At the scalar-relativistic r2SCAN level, an isolated pair of neutral Al and Sn atoms (lowest electronic state found, positive if the Sn end is positive) shows a dipole moment at R = 1.2 Å of -0.39 D, a dipole moment at R = 1.3 Å of -0.44 D, a dipole moment at R = 1.4 Å of -0.50 D, a dipole moment at R = 1.5 Å of -0.58 D, a dipole moment at R = 1.6 Å of -0.67 D and a dipole moment at R = 1.8 Å of -0.86 D. According to DD-r2SCAN, the Sb–N complex (Sb_{Si}–N_{i}) in diamond cubic Si (space group #227) (net spin 0 μB at charge +2 and 1 μB at charge +1) (remark: such values missed their lab check) has a relaxation energy in charge state +2, from the equilibrium geometry of charge state +1 of 0.15 eV, a Huang–Rhys factor in charge state +2, starting from the geometry of charge state +1 of 7.6, an energy of the effective phonon mode at charge +2, 1D configuration coordinate for the +2/+1 transition of 20 meV, a relaxation energy in charge state +1, from the equilibrium geometry of charge state +2 of 0.12 eV, a Huang–Rhys factor in charge state +1, starting from the geometry of charge state +2 of 4.8 and an energy of the effective phonon mode at charge +1, 1D configuration coordinate for the +2/+1 transition of 25 meV.